Crystal	Symmetry	Case	Functional	Remark	Result
ZnTiN$_{2}$	Pna2$_{1}$	(010) surface, thickness t = 6.5 Å	PBEsol	-	EA 2.71 eV
ZnHg$_{3}$S$_{4}$	P6$_{3}$mc	-	Stillinger-Weber (force field)	-	Debye characteristic temperature from elastic data 206.6 K
Y$_{2}$CI$_{2}$	R-3m	neutral yttrium vacancy defect (v$_{\mathrm{Y}}$), simulation box of 35 atoms	r2SCAN	-	net magnetic moment of the simulation cell (spin only) 3 μ_B; maximum spin magnetic moment on a single atom 0.606 μ_B
Li3RuO4	P2/c	neutral O vacancy (next to 4 Li and 2 Ru), 32-atom cell	vdW-DF2	-	calculated largest spacing between adjacent energy levels near the Fermi level 0.500 eV; calculated HOMO-LUMO energy gap ΔE$_{HL}$ 0.500 eV
RuIr$_{3}$	P4/mmm	(110) surface, thickness t = 9.5 Å	r2SCAN	-	surface energy 3.21 J/m2
LiLaGe2	Pnma	(001) surface, 10.8 Å film	r²SCAN+SOC	-	workfunction 3.38 eV
Ca$_{3}$Ag$_{2}$Ga	P4/mmm	lanthanum at the calcium position (La$_{\mathrm{Ca}}$) (next to 8 Ag), with 8.33% lanthanum	PBEsol	doubtful	DOS near E$_{F}$ (about ±0.4 eV) 0.666 states/eV per atom
GdOs2	P63/mmc	-	r2SCAN	-	DOS near E$_{F}$ (about ±0.4 eV) 0.872 states/eV per atom; DOS spin polarization near E$_{F}$ 3.42 %; maximum spin magnetic moment on a single atom 7.165 μ_B
CoPt$_{3}$	I4/mmm	(100) surface, thickness t = 5.7 Å	r2SCAN	-	workfunction 5.25 eV
PbGeTeO$_{6}$	P312	-	SevenNet-0 (machine-learned potential)	without LO-TO splitting	highest optical phonon frequency at Γ 650 cm^-1
Sc2SnN	R-3m	(11-20) surface, 9.8 Å film	PBEsol	-	workfunction 3.14 eV
Pt$_{2}$Cu$_{3}$Zn$_{3}$	Pmmm	neutral copper antisite on the platinum site (Cu$_{\mathrm{Pt}}$), simulation box of 32 atoms	r²SCAN+SOC	-	DOS near E$_{F}$ (about ±0.4 eV) 0.306 states/eV per atom